Computed values

| formula | space group | functional | result |
|---|---|---|---|
| MgNb2B6 | P6/mmm | DFT (r2SCAN) | mass density 5.41 g/cm^3; energy above the convex hull of competing phases 32 meV atom⁻¹; cohesive energy 6.34 eV/atom; DOS at E_F 0.29 per eV per atom |
| Na2Pd3In | R-3m, #166 | DFT (r2SCAN) | bulk modulus B 78 GPa |
| Mg2PdPt4Zn3 | Pmmm, #47 | DFT (PBEsol) | magnetic moment 0.00 μB per atom |
| RbHgScSe3 | C2/m, #12 | hybrid DFT (HSE06) | calculated energy gap 2.27 eV |
| SrTc2P2 | I4/mmm, #139 | DFT (r2SCAN) | atomic volume 18.7 Å^3/atom |
| K2CdSn4 | Imm2 | r2SCAN+rVV10 | mass density 4.02 g/cm^3; energy above the convex hull of competing phases 81 meV atom⁻¹; cohesive energy 2.61 eV/atom |
| Lu3InZr2F20 | P1 | DFT (r2SCAN) | atomic volume 17.4 Å^3/atom |
| Li3PdHF2 | R3m | DFT (r2SCAN) | phonon contribution to the resistivity at T = 300 K along the best-conducting axis 26.35 uOhm cm; electrical resistivity anisotropy ratio (max/min) 486.97; phonon contribution to the resistivity at 77 K (Ziman formula, r2SCAN meta-GGA) 5.37 uOhm cm; temperature coefficient of the phonon-limited resistivity at 300 K in r2SCAN 0.45 % per K; Drude relaxation time at 300 K (r2SCAN) 8.6 fs; ħω_p (r²SCAN) 3.80 eV |